First-principles data

GaIr2O6 (space group P321) was studied in DFT (r2SCAN), where its ρ_calc equals 9.95 g/cm3, its energy relative to the most stable decomposition products equals 72 meV atom⁻¹, its cohesive energy of the solid equals 4.94 eV atom⁻¹ and its density of states at the Fermi level equals 0.47 per eV per atom.